Calculated properties

gas-phase dissociative electron attachment e⁻ + NiCl2(NHMe2) → NiCl(NHMe2) + Cl⁻ | r2SCAN-D4//ωB97X-D3(BJ) (remark: not checked against measurements) | thermochemical threshold energy at 0 K 0.14 eV
reaction MnCl(CO)₂(g) + e⁻ → MnCl(CO)⁺(g) + CO(g) + 2e⁻ | B2GP-PLYP-D3(BJ)//ωB97X-D3(BJ) (remark: not checked against measurements; spin-contaminated) | thermochemical threshold energy at 0 K 7.51 eV
gas-phase dissociative ionization e⁻ + Si(iPr)Cl3 → Si(iPr)Cl2 + Cl⁺ + 2 e⁻ | ωB97M-V//ωB97X-D3(BJ) (remark: not checked against measurements) | thermochemical threshold energy at 0 K 17.87 eV
the gas-phase ion-pair formation e⁻ + Hf(NH2)(NMe2)2 → Hf(NMe2)2⁺ + NH2⁻ + e⁻ | B2GP-PLYP-D3(BJ)//ωB97X-D3(BJ) (remark: not checked against measurements) | thermochemical threshold energy at 0 K 9.33 eV
dissociative (e,2e) ionization of gas-phase CoF(CO) to CO⁺ and neutral CoF | PBE0-D3(BJ)//ωB97X-D3(BJ) (remark: not checked against measurements; a ground state's spin is unsure) | thermochemical threshold energy at 0 K 16.02 eV
the gas-phase ion-pair formation e⁻ + SnH3(OMe) → SnH2(OMe)⁺ + H⁻ + e⁻ | ωB97M-V//ωB97X-D3(BJ) (remark: not checked against measurements) | thermochemical threshold energy at 0 K 9.67 eV
gas-phase dissociative ionization e⁻ + Si(allyl)F3 → Si(allyl)F2⁺ + F + 2 e⁻ | B2GP-PLYP-D3(BJ)//ωB97X-D3(BJ) (remark: not checked against measurements) | thermochemical threshold energy at 0 K 14.18 eV
gas-phase dissociative electron attachment e⁻ + PhNMe2 → C7H8N⁻ (SMILES C[N]c1ccccc1) + CH3, parent molecule: N,N-dimethylaniline | r2SCAN-D4//ωB97X-D3(BJ) (remark: not checked against measurements) | thermochemical threshold energy at 0 K 1.15 eV
gas-phase ion-pair formation e⁻ + ZnMe(NEtMe) → Zn(NEtMe)⁺ + CH3⁻ + e⁻ | r2SCAN-D4//ωB97X-D3(BJ) (remark: not checked against measurements) | thermochemical threshold energy at 0 K 10.23 eV
gas-phase ion-pair formation e⁻ + dmae → (CH3)2NCH2CH2⁺ (rearranged) + O⁻ + e⁻, parent molecule: 2-dimethylaminoethoxyl radical | r2SCAN-D4//ωB97X-D3(BJ) (remark: not checked against measurements) | thermochemical threshold energy at 0 K 7.53 eV
gas-phase ion-pair formation e⁻ + Ta(OMe) → Ta⁺ + OCH3⁻ + e⁻ | r2SCAN-D4//ωB97X-D3(BJ) (remark: not checked against measurements; an atom's spin-orbit lowering may be too small) | thermochemical threshold energy at 0 K 10.15 eV
the gas-phase dissociative ionization e⁻ + BH2(CO) → BH(CO)⁺ + H + 2 e⁻ | B2GP-PLYP-D3(BJ)//ωB97X-D3(BJ) (remark: not checked against measurements) | thermochemical threshold energy at 0 K 12.94 eV
TaOCl₂ + Cl⁻ channel of DEA to gaseous TaOCl₃ | B2GP-PLYP-D3(BJ)//ωB97X-D3(BJ) (remark: not checked against measurements) | thermochemical threshold energy at 0 K 1.42 eV
SiClBr + H⁻ channel of DEA to gaseous SiHClBr | B2GP-PLYP-D3(BJ)//ωB97X-D3(BJ) (remark: not checked against measurements) | thermochemical threshold energy at 0 K 1.49 eV
gas-phase dissociative electron attachment e⁻ + Sn(iPr)(NMe2)2 → Sn(NMe2)2⁻ + iPr | PBE0-D3(BJ)//ωB97X-D3(BJ) (remark: not checked against measurements) | thermochemical threshold energy at 0 K 0.13 eV
gas-phase dissociative ionization e⁻ + 1-C4F8 → CF2CFCF2⁺ + CF3 + 2 e⁻, parent molecule: octafluoro-1-butene | B2GP-PLYP-D3(BJ)//ωB97X-D3(BJ) (remark: this method's mean absolute error is over its lab check's limit) | thermochemical threshold energy at 0 K 11.37 eV